{"formula": "a-Si3N4 with an areal density of 4.3 per nm² for NH2 and 4.3 per nm² for NH", "case": "reaction N-H* + Ru(tmm)(CO)3 → N-Ru(CO)3(tmm·H)* (Ru(tmm)(CO)3 = tricarbonyl(trimethylenemethane)ruthenium) at a full inhibitor layer of CF3COOH (bound by CF3COOH + NH2* → C2O2F3* + NH3; 3.4 per nm²), 1.16 nm² surface unit cell, gas-phase pressure of 10 Pa", "xc": "transition-state theory on r2SCAN+rVV10", "remark": "not checked against measurements; from a constrained structure, not a true saddle; its edge-sharing tetrahedra may be unusually reactive; one patch of a glass that a learned potential made; the product can fall back, so it assumes a further step that takes 1 s; the slab has a lower form; the true top may be higher; with estimated vibrations", "log10 of the site-normalized net reaction rate in s⁻¹ at 150 °C, with competing channels neglected": -21.0, "log10 of the site-normalized net reaction rate in s⁻¹ at 250 °C, with competing channels neglected": -19.6, "log10 of the site-normalized net reaction rate in s⁻¹ at 350 °C, with competing channels neglected": -18.6}
{"formula": "bare Cu(111) slab", "case": "reaction [C4H9O3P]H* + Ru(EtCp)2 → [C4H9O3P]Ru(EtCp)* + EtCpH (Ru(EtCp)2 = bis(ethylcyclopentadienyl)ruthenium) at a full inhibitor layer of butylphosphonic acid (bound by BuPO3H2 → PC4H10O3* + ½ H2; 5.4 per nm²), 1.48 nm² surface unit cell, gas-phase pressure of 10 Pa", "xc": "transition-state theory on optB88-vdW//r2SCAN+rVV10", "remark": "not checked against measurements; from a constrained structure, not a true saddle; the final products' energy is unknown; with estimated vibrations", "log10 of the site-normalized net reaction rate in s⁻¹ at 150 °C, with competing channels neglected": -69.9, "log10 of the site-normalized net reaction rate in s⁻¹ at 250 °C, with competing channels neglected": -56.6, "log10 of the site-normalized net reaction rate in s⁻¹ at 350 °C, with competing channels neglected": -47.6}
{"formula": "amorphous SiO2 surface bearing 4.1 OH groups per nm²", "case": "reaction O-H* + MoCp2H2 → O-MoH(C5H5)2* + H2 (MoCp2H2 = bis(cyclopentadienyl)dihydridomolybdenum) at a full inhibitor layer of (dimethylamino)trimethylsilane (bound by SiMe3(NMe2) + H* → SiC3H9* + C2H7N; 2.8 per nm²), 1.45 nm² surface unit cell, gas-phase pressure of 10 Pa", "xc": "transition-state theory on rev-vdW-DF2//r2SCAN+rVV10", "remark": "not checked against measurements; from a constrained structure, not a true saddle; one patch of a glass that a learned potential made; the slab has a lower form; with estimated vibrations", "log10 of the site-normalized net reaction rate in s⁻¹ at 150 °C, with competing channels neglected": -38.5, "log10 of the site-normalized net reaction rate in s⁻¹ at 250 °C, with competing channels neglected": -31.3, "log10 of the site-normalized net reaction rate in s⁻¹ at 350 °C, with competing channels neglected": -26.3}
{"formula": "clean C54-TiSi2(001)", "case": "reaction HfCl4 → HfCl3* + Cl* at a full inhibitor layer of acetic acid (bound by AcOH → C2H3O2* + H*; 3.2 per nm²), 1.57 nm² surface unit cell, gas-phase pressure of 10 Pa", "xc": "transition-state theory on r2SCAN+rVV10", "remark": "not checked against measurements; from a constrained structure, not a true saddle; the product can fall back, so it assumes a further step that takes 1 s; the slab has a lower form; with estimated vibrations", "log10 of the site-normalized net reaction rate in s⁻¹ at 150 °C, with competing channels neglected": -2.9, "log10 of the site-normalized net reaction rate in s⁻¹ at 250 °C, with competing channels neglected": -2.4, "log10 of the site-normalized net reaction rate in s⁻¹ at 350 °C, with competing channels neglected": -2.9}
{"formula": "amorphous Al2O3 surface bearing 7.2 OH groups per nm²", "case": "reaction [C4H10N]* + MoO2Cl2 → Cl* + [C4H10N]MoO2Cl at a full inhibitor layer of butylamine (bound by BuNH2 + OH* → C4H10N* + H2O; 3.6 per nm²), 1.11 nm² surface unit cell, gas-phase pressure of 10 Pa", "xc": "transition-state theory on r2SCAN+rVV10", "remark": "not checked against measurements; from a constrained structure, not a true saddle; one patch of a glass that a learned potential made; the separated products may be too high; the slab has a lower form; with estimated vibrations", "log10 of the site-normalized net reaction rate in s⁻¹ at 250 °C, with competing channels neglected": -5.9, "log10 of the site-normalized net reaction rate in s⁻¹ at 400 °C, with competing channels neglected": -4.8, "log10 of the site-normalized net reaction rate in s⁻¹ at 550 °C, with competing channels neglected": -4.0}
{"formula": "hydroxylated (-111) surface of monoclinic ZrO2, with 4.5 bridging OH groups per nm²", "case": "reaction C3H9OSi* + H* → C3H10OSi at a full inhibitor layer of (dimethylamino)trimethylsilane (bound by SiMe3(NMe2) + H* → SiC3H9* + C2H7N; 3.0 per nm²), 1.33 nm² of surface per supercell", "xc": "transition-state theory on rev-vdW-DF2//r2SCAN+rVV10", "remark": "r2SCAN+rVV10 missed its lab check on layers' densities and losses; the loss may only thin the layer", "log10 of the site-normalized net reaction rate in s⁻¹ at 150 °C, with competing channels neglected": -0.7, "log10 of the site-normalized net reaction rate in s⁻¹ at 250 °C, with competing channels neglected": 3.0, "log10 of the site-normalized net reaction rate in s⁻¹ at 350 °C, with competing channels neglected": 5.5, "log10 of the site-normalized net reaction rate in s⁻¹ at 450 °C, with competing channels neglected": 7.2}
{"formula": "amorphous Ta2O5 with 4.7 OH per nm²", "case": "reaction SiMe2(NMe2)2 → SiMe2(NMe2)* + NMe2* (SiMe2(NMe2)2 = bis(dimethylamino)dimethylsilane), 1.27 nm² cell, gas at 10 Pa", "xc": "transition-state theory on optB88-vdW//r2SCAN+rVV10", "remark": "r2SCAN+rVV10 missed its lab check on sticking probabilities; one patch of a glass that a learned potential made; the product can fall back, so it assumes a further step that takes 1 s; the slab has a lower form; with estimated vibrations", "log10 of the site-normalized net reaction rate in s⁻¹ at 150 °C, with competing channels neglected": 1.0, "log10 of the site-normalized net reaction rate in s⁻¹ at 250 °C, with competing channels neglected": 0.2, "log10 of the site-normalized net reaction rate in s⁻¹ at 350 °C, with competing channels neglected": -2.2, "log10 of the site-normalized net reaction rate in s⁻¹ at 450 °C, with competing channels neglected": -3.9}
{"formula": "bare Ru(0001)", "case": "reaction Ru(dmbd)(CO)3 → C9H9O3Ru* + H* (by C-H scission; Ru(dmbd)(CO)3 = tricarbonyl(2,3-dimethylbutadiene)ruthenium), 1.01 nm² cell, gas at 10 Pa", "xc": "transition-state theory on r2SCAN+rVV10", "remark": "this method missed its lab check on sticking probabilities; other bonds change too; with estimated vibrations", "log10 of the site-normalized net reaction rate in s⁻¹ at 150 °C, with competing channels neglected": 4.2, "log10 of the site-normalized net reaction rate in s⁻¹ at 250 °C, with competing channels neglected": 4.1, "log10 of the site-normalized net reaction rate in s⁻¹ at 350 °C, with competing channels neglected": 4.1, "log10 of the site-normalized net reaction rate in s⁻¹ at 450 °C, with competing channels neglected": 4.1}